First-principles data

r2SCAN-D4//ωB97X-D3(BJ) gives the reactant complex of the gas-phase protolysis Ir(MeCp)(cod) + HCl → Ir(cod)Cl + MeCpH (singlet; MeCpH: 1-methylcyclopentadiene, cod: 1,5-cyclooctadiene) (remark: not checked against measurements) a H − H(separated reactants) at 298 K of -34.3 kJ/mol. PBE0-D3(BJ)//ωB97X-D3(BJ) gives the reactant complex of the gas-phase reaction Al(CH3CH(CH3)O)(CH3)2 + cyclo[CH2SiH2CH2SiH2] → Al(CH2SiH2CH2SiH2CH3)(CH3CH(CH3)O)(CH3) (singlet; second reactant: a molecular model of a carbosilane ring of two Si; surface modeled: a low-k organosilicate) (remark: not checked against measurements) a H − H(separated reactants) at 298 K of -29.6 kJ/mol. ωB97M-V//ωB97X-D3(BJ) gives the reactant complex of the gas-phase protolysis TaCl5 + (CH3)3CNH2 → Ta((CH3)3CNH)Cl4 + HCl (singlet) (remark: not checked against measurements) a H − H(separated reactants) at 298 K of -127.4 kJ/mol. ωB97M-V//ωB97X-D3(BJ) predicts that the product complex of the gas-phase reaction MoO2Br2 + Si(OSiH3)3 → MoOBr2 + Si(O)(OSiH3)3 (doublet; second reactant: a molecular model of an E′ centre, which is a threefold Si with an unpaired electron; surface modeled: silica) (remark: not checked against measurements) has a H − H(separated reactants) at 298 K of -352.0 kJ/mol. ωB97M-V//ωB97X-D3(BJ) gives the encounter complex in the gas-phase silyl-transfer reaction between AlF₃ and Si₂H₆ yielding Al(SiH₃)F₂ and SiH₃F (multiplicity = 1) (remark: not checked against measurements) a H − H(separated reactants) at 298 K of -39.2 kJ/mol. r2SCAN-D4//ωB97X-D3(BJ) gives an intermediate of the gas-phase ligand exchange TiCl4 + Al(N(CH3)2)3 → Ti(N(CH3)2)Cl3 + Al(N(CH3)2)2Cl (S = 0, new bonds formed and old bonds not yet broken) (remark: not checked against measurements) a H − H(separated reactants) at 298 K of -117.8 kJ/mol. ωB97M-V//ωB97X-D3(BJ) gives the reactant complex of the gas-phase reaction Hf(CH3O)(MeCp)2(CH3) + cyclo[OSiH2OSiH2] → Hf(OSiH2OSiH2OCH3)(MeCp)2(CH3) (singlet; second reactant: a molecular model of a siloxane ring of two Si; surface modeled: silica) (remark: not checked against measurements) a H − H(separated reactants) at 298 K of -36.5 kJ/mol. PW6B95-D3(BJ)//ωB97X-D3(BJ) gives the encounter complex in the gas-phase protolytic reaction of MoO₂Br₂ with CH₃OH yielding MoO₂(CH₃O)Br and HBr (multiplicity = 1) (remark: not checked against measurements) a H − H(separated reactants) at 298 K of -40.6 kJ/mol. PBE0-D3(BJ)//ωB97X-D3(BJ) gives the initial adduct of WCl₅ with Si(OOH)(OSiH₃)₃ in their gas-phase reaction to form W(OOSi(OSiH₃)₃)Cl₄ and HCl (doublet; second reactant: a molecular model of a hydroperoxide; surface modeled: silica) (remark: not checked against measurements; strong spin-orbit coupling is left out) a H − H(separated reactants) at 298 K of -81.4 kJ/mol. PBE0-D3(BJ)//ωB97X-D3(BJ) gives the product complex in the Hf(SiHCl₂)F₃ + HF silylation channel of the gas-phase HfF₄ + SiH₂Cl₂ reaction (multiplicity = 1) (remark: not checked against measurements) a H − H(separated reactants) at 298 K of 143.0 kJ/mol. r2SCAN-D4//ωB97X-D3(BJ) predicts that the reactant complex of the gas-phase insertion SiH(N(CH3)2)3 + SiH2 → CH3N(CH3)Si(N(CH3)2)(SiH3)N(CH3)CH3 (multiplicity = 1) (remark: not checked against measurements) has a H − H(separated reactants) at 298 K of -127.3 kJ/mol. PBE0-D3(BJ)//ωB97X-D3(BJ) gives the reactant complex of the gas-phase reaction Hf(CH3O)3Cp + Si(OH)(NH2)3 → Hf(OSi(NH2)3)(CH3O)3 + CpH (singlet; second reactant: a molecular model of a silanol on nitride; surface modeled: silicon nitride) (remark: not checked against measurements) a H − H(separated reactants) at 298 K of -59.0 kJ/mol. PW6B95-D3(BJ)//ωB97X-D3(BJ) predicts that the reactant complex of the gas-phase ligand exchange CoCp(CO)2 + AlH3 → CoH(CO)2 + AlH2Cp (multiplicity = 1) (remark: not checked against measurements) has a H − H(separated reactants) at 298 K of -62.9 kJ/mol. r2SCAN-D4//ωB97X-D3(BJ) gives an intermediate of the gas-phase ligand exchange Ir(acac)(CO)2 + BCl3 → IrCl(CO)2 + BCl2OC(CH3)(CHC(CH3)(O)) (singlet, with both the old and the new bonds; acac: acetylacetonate) (remark: not checked against measurements) a H − H(separated reactants) at 298 K of -7.4 kJ/mol. ωB97M-V//ωB97X-D3(BJ) gives the reactant complex of the gas-phase reaction Zr(N(CH3)2)4 + cyclo[NHSiH2NHSiH2] → Zr(cyclo[NSiH2NHSiH2])(N(CH3)2)3 + HN(CH3)2 (singlet; second reactant: a molecular model of a silazane ring of two Si; surface modeled: silicon nitride) (remark: not checked against measurements; a structure keeps a stray imaginary mode) a H − H(separated reactants) at 298 K of -78.2 kJ/mol. ωB97M-V//ωB97X-D3(BJ) gives the MoCl₅·(CH₃)₂NNH₂ adduct preceding gas-phase protolysis to Mo(CH₃N(CH₃)NH)Cl₄ and HCl (S = 1/2) (remark: not checked against measurements) a H − H(separated reactants) at 298 K of -113.7 kJ/mol. PW6B95-D3(BJ)//ωB97X-D3(BJ) predicts that an intermediate of the gas-phase reaction HN(CH3)2 + SiCl(OSiH3)3 → HCl + Si(OSiH3)3(N(CH3)2) (singlet, whose only reacting bonds are the old H-N and the new Si-N; second reactant: a molecular model of a chloride; surface modeled: silica) (remark: not checked against measurements) has a H − H(separated reactants) at 298 K of -15.9 kJ/mol. ωB97M-V//ωB97X-D3(BJ) predicts that the reactant complex of the gas-phase reaction Hf(CH3O)3Cp + C6H5OH → Hf(OC6H5)(CH3O)2Cp + CH3OH (singlet; second reactant: a molecular model of a phenolic hydroxyl; surface modeled: an oxidised carbon mask, or a resist) (remark: not checked against measurements) has a H − H(separated reactants) at 298 K of -44.5 kJ/mol. r2SCAN-D4//ωB97X-D3(BJ) gives the precursor complex in the gas-phase ligand metathesis of AlH(CH₃)₂ with AlI₃ giving AlH(CH₃)I and Al(CH₃)I₂ (multiplicity = 1) (remark: not checked against measurements) a H − H(separated reactants) at 298 K of -139.4 kJ/mol. r2SCAN-D4//ωB97X-D3(BJ) gives the product complex of the gas-phase silylation Ni(CH2CHCH2)Cp + Si2H6 → Ni(SiH3)Cp + SiH3CH2CHCH2 (multiplicity = 1) (remark: not checked against measurements) a H − H(separated reactants) at 298 K of -69.4 kJ/mol. ωB97M-V//ωB97X-D3(BJ) gives the encounter complex in the gas-phase protolytic reaction of MoCl₅ with N₂H₄ yielding Mo(NH₂NH)Cl₄ and HCl (S = 1/2) (remark: not checked against measurements) a H − H(separated reactants) at 298 K of -119.3 kJ/mol. ωB97M-V//ωB97X-D3(BJ) gives an intermediate of the gas-phase insertion RhCl(CO)2 + SiH2 → Rh(SiH2Cl)(CO)2 (singlet, with both the old and the new bonds, off the path) (remark: not checked against measurements) a H − H(separated reactants) at 298 K of -223.7 kJ/mol. r2SCAN-D4//ωB97X-D3(BJ) gives the gas-phase association complex of MoOF₄ and cyclo-(OSiH₂OSiH₂OSiH₂) preceding formation of MoO(OSiH₂OSiH₂OSiH₂F)F₃ (singlet; second reactant: a molecular model of a siloxane ring of three Si; surface modeled: silica) (remark: not checked against measurements) a H − H(separated reactants) at 298 K of -51.3 kJ/mol. PBE0-D3(BJ)//ωB97X-D3(BJ) predicts that the product complex of the gas-phase reaction Ti(N(CH3)2)4 + Si(OH)(NH2)3 → Ti(OSi(NH2)3)(N(CH3)2)3 + HN(CH3)2 (singlet; second reactant: a molecular model of a silanol on nitride; surface modeled: silicon nitride) (remark: not checked against measurements) has a H − H(separated reactants) at 298 K of -119.0 kJ/mol.